UBa2S6 in P4_2/nmc, neutral sulfur vacancy defect (VS), site 8g at 0.25 0.56 0.42, S-rich by r2SCAN+rVV10 → formation enthalpy 0.6 eV
AlGa3Au4La2 in P-4m2, neutral aluminum vacancy defect (VAl), Al-rich by DFT (r2SCAN) → formation enthalpy 1.7 eV